* ThHfN2Te (space group P21/m): r²SCAN mean atoms-in-molecules (AIM) basin volume for Th 20.5 Å^3, mean atoms-in-molecules (AIM) basin volume for Hf 13.0 Å^3, mean atoms-in-molecules (AIM) basin volume for N 14.9 Å^3, mean atoms-in-molecules (AIM) basin volume for Te 43.3 Å^3
* hexagonal Y₂ZrIr₃ (space group P6₃/mmc, hexagonal): r²SCAN mean atoms-in-molecules (AIM) basin volume for Y 14.9 Å^3, mean atoms-in-molecules (AIM) basin volume for Zr 13.8 Å^3, mean atoms-in-molecules (AIM) basin volume for Ir 24.3 Å^3